According to r2SCAN+rVV10, CrNbO₄ (#119) has a largest single-site spin moment (m_max) of 2.850 Bohr magnetons. At the DFT-PBE level, LiNiPO₄ (#148) shows a net magnetization of 0.00 μB/atom. According to DFT-PBE, MnFe₂Co₂Ni₇ (#47) (-3% biaxial strain parallel to (001)) has an a of 3.425 Å, a lattice parameter b of 3.483 Å, a unit-cell parameter c of 10.95 Å, a crystal density of 8.836 g cm⁻³, an average distance from each atom to its closest neighbor of 2.443 Å and a d_min(Fe–first shell) of 2.443 Å. According to DFT-PBEsol, half-Heusler HoAuSn (+1% biaxial strain parallel to (001)) has a net magnetization of 1.23 μB/atom. At the DFT-r2SCAN level, Ag₃Ni₃CrO₈ (#166) shows a net magnetization of 0.33 μB/atom. At the rev-vdW-DF2 level, Co₃SSe₂ (#129) shows a crystal density of 6.049 g cm⁻³, an average distance from each atom to its closest neighbor of 2.237 Å, an a of 3.605 Å, a unit-cell parameter c of 15.50 Å and an average distance from the Co site to its 8 nearest neighbors of 2.406 Å. At the PBE+U level, MnAuFeO4 (Pnma) shows an E_f of -1.14 eV atom⁻¹. According to MACE-MPA-0 (machine-learned potential), GaAl₂BSb₄ (#25) has a bulk modulus K of 57 GPa.